YHfSbO6 (P-31c) by DFT-r2SCAN → m_e* (∥ ab) 0.50 m0, electron effective mass along the c axis 1.1 m0
Y6RhO12 (R-3) by DFT-r2SCAN → m_e* (∥ ab) 17 m0, electron effective mass along the c axis 26 m0